Crystal	Space group	Case	Theory	Result
Ba₂Ti₇O₁₆	R-3	holes	HSE06 + SOC	Seebeck coefficient S at T = 300 K and doping concentration 1e+18 cm⁻³ 762 μV K⁻¹; Seebeck coefficient S at T = 300 K and doping concentration 1e+19 cm⁻³ 564 μV K⁻¹; Seebeck coefficient S at T = 300 K and doping concentration 1e+20 cm⁻³ 366 μV K⁻¹; Seebeck coefficient S at T = 300 K and doping concentration 1e+21 cm⁻³ 169 μV K⁻¹
alpha-SnS	Pnma	electrons	HSE06 + SOC	Seebeck coefficient S at T = 300 K and doping concentration 1e+18 cm⁻³ -341 μV K⁻¹; Seebeck coefficient S at T = 300 K and doping concentration 1e+19 cm⁻³ -159 μV K⁻¹; Seebeck coefficient S at T = 300 K and doping concentration 1e+20 cm⁻³ -46 μV K⁻¹